At the ωB97X-D3(BJ) level, gaseous Sn(OH)4 (name: tetrahydroxotin) shows a net atomic charge of tin in the Hirshfeld scheme of 0.82 e and a net charge of each hydroxo group from Hirshfeld population analysis of -0.21 e.

According to ωB97X-D3(BJ), gaseous Sn(NHMe)(NEtMe)⁻ (doublet, anion of: (ethylmethylamido)(methylamido)tin) has a net atomic charge of tin in the Hirshfeld scheme of -0.18 e, a Hirshfeld charge on the methylamido ligand of -0.37 e, a NMeEt ligand charge (Hirshfeld) of -0.45 e, a Hirshfeld spin population on the Sn atom of 0.82, a Hirshfeld spin population on the methylamido ligand of 0.08 and an ethylmethylamido Hirshfeld spin population of 0.10.

At the ωB97X-D3(BJ) level, gaseous SnCl4(thf) (name: tetrachloro(tetrahydrofuran)tin) shows a net atomic charge of tin in the Hirshfeld scheme of 0.53 e, a lowest Cl Hirshfeld atomic charge of -0.21 e, a most positive Hirshfeld charge on a single Cl atom of -0.17 e and a Hirshfeld charge on the tetrahydrofuran ligand of 0.20 e.

According to ωB97X-D3(BJ), gaseous SnF(NH2)⁺ (doublet, cation of: amidofluorotin) has a net atomic charge of tin in the Hirshfeld scheme of 0.92 e, a net atomic charge of fluorine in the Hirshfeld scheme of -0.27 e, a Hirshfeld partial charge on the amido ligand of 0.35 e, a Hirshfeld spin population on the Sn atom of 0.03, a Hirshfeld spin population on the F atom of 0.00 and a Hirshfeld Nα − Nβ for the amido ligand of 0.97.